Simulation summary

pristine iridium (111) substrate, surface Ir atom (bonded to 9 Ir, and to O of the adsorbate; level with the adsorbate-free surface's top heavy atom; one of 2 alike) beside intact adsorbed W(CO)6, coverage 0.98 × 10¹⁴ cm⁻² | r2SCAN+rVV10 (remark: at best metastable, as a reacted form is lower) | smallest bonded Ir–Ir distance: 2.64 Å | largest bonded Ir–Ir distance: 2.80 Å | distance from surface Ir to the bonded O atom of the adsorbate: 2.22 Å